{"formula": "α-AlF₃(011̄2) at its sixfold-coordinated site", "case": "reaction Al(CF3COO)2* + F* + CF3COOH(g) → Al(CF3COO)3* + HF(g) at a top Al atom (originally bonded to 6 F), simulation cell with a 1.92 nm² cross-section parallel to the surface", "xc": "r²SCAN+rVV10", "remark": "not checked against measurements; a state may be metastable", "reaction energy of the ligand's uptake [eV]": 0.81}
{"formula": "LaF₃(0001) facet", "case": "reaction La(CH3CN)* + CH3CN(g) → La(CH3CN)2* at a top La atom (originally bonded to 9 F), simulation cell with a 1.33 nm² cross-section parallel to the surface", "xc": "rev-vdW-DF2//r²SCAN+rVV10", "remark": "not checked against measurements; a state may be metastable", "reaction energy of the ligand's uptake [eV]": -0.01}
{"formula": "HfF₄(1̄11) facet", "case": "reaction Hf(acac)2* + F* + Sn(acac)2(g) → Hf(acac)3* + SnF(acac)(g) at a top Hf atom (originally bonded to 6 F), simulation cell with a 1.78 nm² cross-section parallel to the surface", "xc": "HSE06-D3(BJ)//r²SCAN+rVV10", "remark": "not checked against measurements; a state may be metastable", "reaction energy of the ligand's uptake [eV]": 0.35}
{"formula": "fluorinated α-Al₂O₃(0001), θ(F) = 10.2 nm⁻²", "case": "reaction Al(acnac)* + F* + Hacnac(g) → Al(acnac)2* + HF(g) (acnac = 4-iminopent-2-en-2-olate) at a top Al atom (originally bonded to 3 F and 3 O), reconstructed surface, 1.37 nm² cell", "xc": "HSE06-D3(BJ)//r²SCAN+rVV10", "remark": "not checked against measurements; the surface has many rebuilt forms, and lower ones may exist", "reaction energy of the ligand's uptake [eV]": -0.59}